| compound | symmetry | case | theory | result |
|---|---|---|---|---|
| ZrPtNiCd | F-43m | - | r²SCAN-L | average DOS within approximately ±0.4 eV of the Fermi level 0.665 states/eV per atom |
| MnRuP4 | P2/m, no. 10 | - | PBEsol | magnetic moment 0.16 μB/atom |
| InAl2GaAs2Sb2 | P1 | - | PBEsol | formation enthalpy -0.21 eV/atom |
| In2GaAlSb2As2 | Cm, no. 8 | 4/4 SL | PET-OMAD-S (machine-learned potential) | volume per atom 28.4 Å3/atom |